First-principles data

[PBE0-D3(BJ) on r²SCAN+rVV10 geometries] amorphous-phase GeSe, reaction Ge-Se + HF → Ge-F + H-Se of one molecule with one Ge-Se bond, for one 2.55 Å Ge–Se bond chosen for its low-energy transition state, attacked Ge coordinated by 2 Se, leaving Se by 2 Ge, Ge–Se–Ge angle 107° (remark: the same calculation in r2SCAN+rVV10 missed its lab check on reaction energies; a learned potential made the glass; the attacked bond doesn't fully break): energy of reaction from the separated gas molecule and glass, negative when energetically favored = -0.02 eV
[rev-vdW-DF2] decomposition of adsorbed RhO(acac) to adsorbed Rh(acac) and an adsorbed O atom on Rh(100), acac: acetylacetonate (remark: this method puts whole depositions too far uphill): reaction energy for separately adsorbed reactants and products = 0.10 eV